Calculated properties

crystal  symmetry  case  functional  calculated gap between the highest occupied and lowest unoccupied levels [eV]
In<sub>6</sub>P<sub>4</sub>SbAs  No. 3  Sn on the In site (next to 1 As, 2 P and 1 Sb), substitution level 1/12  r2SCAN+rVV10  0.000